DFT results

the gas-phase dissociative ionization e⁻ + GeMe3(OSiH3) → GeMe2(OSiH3)⁺ + CH3 + 2 e⁻ | PBE0-D3(BJ)//ωB97X-D3(BJ) (remark: not checked against measurements) | minimum energy thermochemically required for the reaction at 0 K 9.82 eV
germanium–technetium neutral-atom pair in isolation, lowest electronic state found, interaction energy divided by the bare nuclear Coulomb repulsion | scalar-relativistic r2SCAN (remark: not checked against measurements) | Coulomb screening factor for atoms 0.3 Å apart 0.131 | Coulomb screening factor for atoms 0.35 Å apart 0.103 | Coulomb screening factor for atoms 0.4 Å apart 0.0814 | Coulomb screening factor for atoms 0.45 Å apart 0.0660 | Coulomb screening factor for atoms 0.5 Å apart 0.0536 | Coulomb screening factor for atoms 0.6 Å apart 0.0337